DFT results

| formula | system | theory | remark | initial-state O 1s binding-energy shift (relative to its element's mean in the defect-free film) [eV] | initial-state O 1s binding-energy shift (relative to the same atom without the defect) [eV] |
|---|---|---|---|---|---|
| a-InGaZnO4 model prepared by cooling at 270 K/ps | O atom (bonded to 2 In and 1 Ga; to 3 In and 1 Ga without the defect; 3.45 Å from the defect) at interstitial H (charge -1; as a hydroxyl; nearest metals Zn at 2.4 Å, Ga at 2.4 Å, Ga at 2.8 Å, Ga at 3.4 Å and Ga at 3.6 Å) | r²SCAN | not checked against measurements; a learned potential made the glass; metals trap two of the electrons, and in HSE06 such forms are almost never as stable as charge +1; includes a lasting rearrangement of the glass; without the cell's charged background, about 0.2 eV higher per unit of positive charge; with the core hole its sign may differ | -0.58 | -0.89 |
| amorphous 10:1:1 indium-gallium-zinc oxide | O atom (bonded to 3 In; to 4 In without the defect; 2.29 Å from the defect) at interstitial H (charge +1; as a hydroxyl; nearest metals In at 2.5 Å, In at 2.6 Å, In at 2.7 Å, In at 2.9 Å and In at 3.1 Å) | r²SCAN | not checked against measurements; a learned potential made the glass; includes a lasting rearrangement of the glass; without the cell's charged background, about 0.2 eV higher per unit of positive charge; with the core hole its sign may differ | 0.08 | -0.41 |
| amorphous In-Ga-O with In:Ga = 2:1 | O atom (bonded to 1 In and 3 Ga; 3.50 Å from the defect) at interstitial H (charge -1; as a hydroxyl; nearest metals Ga at 2.4 Å, In at 2.6 Å, In at 2.6 Å, Ga at 2.8 Å and In at 2.9 Å) | r²SCAN | not checked against measurements; a learned potential made the glass; metals trap two of the electrons, and in HSE06 such forms are almost never as stable as charge +1; without the cell's charged background, about 0.2 eV higher per unit of positive charge; with the core hole its sign may differ | 0.32 | -0.15 |
| amorphous In-Ga-Zn oxide (In:Ga:Zn = 1:1:2) | O atom (bonded to 1 Ga and 2 Zn; 3.71 Å from the defect) at interstitial H (charge -1; as a hydroxyl; nearest metals Ga at 2.3 Å, Zn at 2.4 Å, Zn at 2.5 Å, Ga at 2.6 Å and In at 2.8 Å) | r²SCAN | not checked against measurements; a learned potential made the glass; metals trap two of the electrons, and in HSE06 such forms are almost never as stable as charge +1; includes a lasting rearrangement of the glass; without the cell's charged background, about 0.2 eV higher per unit of positive charge; with the core hole its sign may differ | -0.11 | 0.02 |